Simulation summary

With Boltzmann equation in PET-MAD, on a structure that the potential relaxed and DFT didn't, we obtain for Be2GaGeON3 (Pmn21, no. 31) (temperature: 300, grain: 20) an off-diagonal fraction κ_OD/κ_L at 300 K (phonon Boltzmann transport, MLFF) of 6.83 %, a four-phonon scattering fraction for heat-carrying phonons at 300 K (BTE, MLIP) of 8.8 %, a MFP below which phonons contribute 50% of κ_lat at 300 K (ML potential, BTE) of 43.2 nm, a κ_lat (a axis, 300 K, MLIP-BTE) of 3.76 W/m-K, a b-axis lattice thermal conductivity at 300 K (machine-learned interatomic potential, phonon BTE) of 4.66 W/m-K and a lattice thermal conductivity along the c axis at 300 K (BTE, MLIP) of 10.09 W/m-K.
Calculations on BaMgZn12 (Fm-3c, no. 226) (spin-orbit: if heavy) with r²SCAN yield a r2SCAN resistivity of a square wire of width 8 nm at 300 K, including any spin-orbit correction of 68.8 μΩ cm.
Calculations on NaMgScTeSe2 (R-3m, no. 166) with G0W0 from r2SCAN yield a theoretical E_g^dir (G0W0, no excitonic effects) of 2.30 eV.
Calculations on pyrochlore lutetium stannate with r²SCAN yield an electron effective mass in the lightest direction of 0.34 m0, an electron effective mass in the heaviest direction of 0.34 m0, an electron DOS mass of 0.34 m0, a splitting between the lowest and next conduction bands at the conduction band minimum of 2.09 eV, a minimum CB to CB+1 separation ΔE_min around the CBM of 1.97 eV and an energy separation between the CBM and the opposite-spin conduction band edge of 0.00 eV.
With r²SCAN, we obtain for the (131) surface of Sc3AsSe2 (C2/c) a vacuum work function of 3.09 eV.
Calculations on HfTaSi2AsSe (P4mm) (spin-orbit: if heavy) with the Boltzmann equation for a metal (r2SCAN, scaled by Ziman's formula, with PBEsol's spin-orbit correction) yield a phonon-limited resistivity at 77 K from the Ziman formula (r2SCAN, including any spin-orbit correction) of 5.09 μΩ cm.
Calculations on Sb8Se3S9 (P-1) with HSE06+D3, of the electrons alone, at long wavelengths yield a linear birefringence of 0.797 and an index of refraction (n) of 3.583.
With r2SCAN+U, we obtain for Cr4Ti5GeO18 (P-1, no. 2) a maximum local moment m_max of 2.36 μB and an energy advantage of parallel spin alignment over the best alternative arrangement of -13 meV per magnetic atom.
With r²SCAN, we obtain for Nd7Mn9O28 (Pm, no. 6) (remark: 4f moments left out) a maximum local moment m_max of 3.14 μB, a saturation magnetization of 0.00 T and an energy advantage of parallel spin alignment over the best alternative arrangement of -8 meV per magnetic atom.
Calculations on the hexagonal tungsten disilicide (11-21) surface (P6222, no. 180) with r²SCAN yield a γ_surf of 2.05 J m-2.
Calculations on vanadium(II) fluoride (P-3m1, no. 164) (scheme: MBD-FI, parts: layers) with HSE06+MBD-FI (on r2SCAN+U+rVV10's structures, with its gain from restacking) yield a HSE06+MBD-FI exfoliation energy of 17.4 meV/Å^2.
With r2SCAN+rVV10, we obtain for Hg2TaNbS4 (Pm, no. 6) a formation energy from the elements of -0.94 eV per atom.
With r²SCAN, we obtain for the MgSiTeO6 (110) surface (P42nm, no. 102) a γ_surf of 1.30 J m-2.
With r2SCANh, we obtain for Mg2Ga2(CN2)5 (P-1, no. 2) a theoretical band gap of 3.54 eV.
Calculations on CuMg2AlS4 (Pmn21, no. 31) with r²SCAN yield an average volume per atom of 20.4 Å³/atom.
Calculations on Pd16S7 (I-43m) with r²SCAN yield a logarithmic moment ω_log of the Eliashberg spectral function at the r2SCAN level of 12.2 meV, a λ_L (clean limit, r2SCAN) of 130 nm, a r2SCAN superconducting coherence length in the clean limit of 106 nm, a relative width of the superconducting gap distribution on the Fermi surface (r2SCAN functional) of 27 % and a r2SCAN product λ⟨ω²⟩ of EPC constant and mean square phonon frequency of 174 meV².